- CaBi2O4 (space group C2/m): DFT-HSE06 computed energy gap 2.98 eV
- CdGa4Sb4S (space group R3m): DFT-HSE06 computed energy gap 0.76 eV
- Lu2ZrO5 (space group Cmcm), (110) face, 7.6 Å film: r2SCAN+D3(BJ)-ATM computed energy gap 4.12 eV
- CdHgSSe (space group Pmn21): DFT-HSE06 computed energy gap 0.89 eV